Simulation summary

crystal & method & remark & Ta-Br distance in the transition state (breaking bond) [Å] & magnitude of the transition state's imaginary frequency (rigid slab) [cm-1] & net Bader charge on the adsorbate in the transition state [e] & zero-point correction to the forward barrier [eV] \\
\hline
the reaction Ta(HBr)N* → TaN* + HBr* on N-terminated ε-TaN(10-11) & rev-vdW-DF2 & further bonds break past the saddle & 3.81 & 37 & -0.13 & -0.03 \\